Calculated properties

GaBa<sub>2</sub>SbO<sub>6</sub> (Fm-3m)
functional: r²SCAN with spin-orbit coupling
r2SCAN+SOC band gap: 1.26 eV

Pd<sub>5</sub>Li<sub>8</sub>H<sub>7</sub> (I4mm), nonmagnetic calculation
functional: r2SCAN
calculated energy gap: 0.00 eV